DFT results

Ti2ZnNi3Al2 (space group P-4m2) by PBEsol => ΔHf -0.54 eV atom⁻¹
KMgCuSe2 (space group P2/c) by r2SCAN+SOC => ΔHf -1.07 eV atom⁻¹